| Compound | Symmetry | Case | Theory | Remark | Result |
|---|---|---|---|---|---|
| α-quartz SiO2 | P3_221 | Sn-S pair (Sn_Si–S_O), net spin 0 μB at charge +2 and 1 μB at charge +1, in a metastable form at charge +1 | HISS | it has rearranged away from the named sites; one charge is never the lowest (negative U); such values missed their lab check | reorganization energy in charge state +2, from the optimized geometry of charge state +1 1.93 eV; reorganization energy in charge state +1, from the optimized geometry of charge state +2 2.21 eV |
| cubic Y2O3 | Ia-3 | Ge on the Y site, on the Y site with 6 O neighbours at a mean 2.28 Å, net spin 0 μB at charge +1 and 1 μB at charge 0 | HISS | one charge is never the lowest (negative U); from an extrapolated curve; such values missed their lab check | reorganization energy in charge state 0, from the optimized geometry of charge state +1 2.04 eV |
| hexagonal GeO2 | - | Ge-site vacancy, net spin 0 μB at charge 0 and 1 μB at charge -1, in a metastable form at charge 0 | r²SCAN | a lower electronic state was found; it has rearranged away from the named sites; one charge is never the lowest (negative U); such values missed their lab check | reorganization energy in charge state 0, from the optimized geometry of charge state -1 2.74 eV |
| hexagonal La2O3 | P-3m1 | Co on La's site, net spin 5 μB at charge +3 and 6 μB at charge +2 | DD-r²SCAN | the same atoms are lower as another defect; may be a broken-symmetry spin state; the spin is unsure; such values missed their lab check | reorganization energy in charge state +3, from the optimized geometry of charge state +2 1.07 eV; Huang–Rhys factor in charge state +3, starting from the geometry of charge state +2 44; 1D effective phonon energy ħΩ, charge +3, +3/+2 CCD 20 meV; reorganization energy in charge state +2, from the optimized geometry of charge state +3 1.22 eV; Huang–Rhys factor in charge state +2, starting from the geometry of charge state +3 46; 1D effective phonon energy ħΩ, charge +2, +3/+2 CCD 22 meV |
| zinc-blende GaAs | F-43m | Si on As's site next to a vacancy of As, net spin 1 μB at charge +1 and 0 μB at charge 0 | HSE06 | one charge is never the lowest (negative U); such values missed their lab check | reorganization energy in charge state 0, from the optimized geometry of charge state +1 0.66 eV |
| beta-Si3N4 | P63/m | Ge on Si's site next to interstitial H, net spin 1 μB at charge 0 and 0 μB at charge -1 | HSE06 | it has rearranged away from the named sites; one charge is never the lowest (negative U); such values missed their lab check | reorganization energy in charge state 0, from the optimized geometry of charge state -1 1.03 eV; Huang–Rhys factor in charge state 0, starting from the geometry of charge state -1 26; 1D effective phonon energy ħΩ, charge 0, 0/-1 CCD 34 meV; reorganization energy in charge state -1, from the optimized geometry of charge state 0 1.17 eV; Huang–Rhys factor in charge state -1, starting from the geometry of charge state 0 30; 1D effective phonon energy ħΩ, charge -1, 0/-1 CCD 34 meV |
| zinc blende InP | F-43m | Tc on the In site, net spin 2 μB at charge +2 and 1 μB at charge +1 | HSE06 | such values missed their lab check | reorganization energy in charge state +2, from the optimized geometry of charge state +1 0.11 eV; Huang–Rhys factor in charge state +2, starting from the geometry of charge state +1 5.2; 1D effective phonon energy ħΩ, charge +2, +2/+1 CCD 18 meV; reorganization energy in charge state +1, from the optimized geometry of charge state +2 0.11 eV; Huang–Rhys factor in charge state +1, starting from the geometry of charge state +2 5.1; 1D effective phonon energy ħΩ, charge +1, +2/+1 CCD 19 meV |
| tetragonal rutile SnO2 | - | C on the O site, net spin 0 μB at charge +4 and 1 μB at charge +3, in a metastable form at charge +3 | r²SCAN | it has rearranged away from the named sites; one charge is never the lowest (negative U); the same atoms are lower as another defect; such values missed their lab check | reorganization energy in charge state +4, from the optimized geometry of charge state +3 0.71 eV; Huang–Rhys factor in charge state +4, starting from the geometry of charge state +3 22; 1D effective phonon energy ħΩ, charge +4, +4/+3 CCD 23 meV; 1D effective phonon energy ħΩ, charge +3, +4/+3 CCD 15 meV; emission linewidth at 0 K for hole capture by the +3 charge state 0.46 eV |